{"compound": "ZnSiO3", "space_group": "Pnma", "method": "HSE06", "calculated band gap [eV]": 5.17}
{"compound": "Pt2BP7F24", "space_group": "R3m", "system": "(11-20) surface", "method": "r2SCAN+rVV10", "ionization energy [eV]": 6.95}
{"compound": "RuTaO5", "space_group": "No. 9", "method": "r²SCAN", "density [g/cm³]": 7.56, "energy above competing phases [meV/atom]": 35, "cohesive energy [eV/atom]": 6.09}
{"compound": "CaBi2O4", "space_group": "No. 139", "method": "r2SCAN+rVV10", "formation energy [eV per atom]": -1.87}
{"compound": "TiV2O4", "space_group": "P1", "method": "r²SCAN", "remark": "the magnetic order is undecided", "magnetic moment [μB per atom]": 0.10}
{"compound": "SrAcAlTiO6", "space_group": "P4/nmm", "method": "r²SCAN", "formation energy [eV per atom]": -3.55}
{"compound": "CaYNiGa3", "space_group": "Cm", "method": "r²SCAN", "shear modulus [GPa]": 43, "Young's modulus [GPa]": 108}
{"compound": "(100) Sr16Bi7PdSc7HfO48 surface", "space_group": "No. 2", "method": "r²SCAN", "remark": "may be polar", "surface energy [J/m²]": 1.30}